Computed values

## Sr2SeTe (R3m)
GGA-PBEsol results
softest optical mode frequency at q = 0 (negative if unstable): 20.61 1/cm
mean phonon thermal conductivity κ<sub>ph</sub> at a temperature of 300 K: 1.461 W m⁻¹ K⁻¹
lattice thermal conductivity κ<sub>⊥</sub> (normal to c) at 300 K: 1.674 W m⁻¹ K⁻¹
κ<sub>L</sub>,c(300 K): 1.035 W m⁻¹ K⁻¹
average lattice thermal conductivity of the isotopically pure crystal at 300 K: 1.468 W m⁻¹ K⁻¹

## MoCu<sub>4</sub>Al<sub>3</sub> intermetallic (P4/mmm), fixed MoRu<sub>4</sub>Al<sub>3</sub> cell
HSE06 hybrid DFT results
softest optical mode frequency at q = 0 (negative if unstable): 15.57 1/cm